{"compound": "Ca-Sc-Zn-Ga compound CaScZnGa", "system": "(110)-oriented slab, ~7 Å thick, outermost Ca replaced by La", "method": "DFT (PBEsol)", "DOS within ~0.2 eV of E_F [states/eV per atom]": 0.863}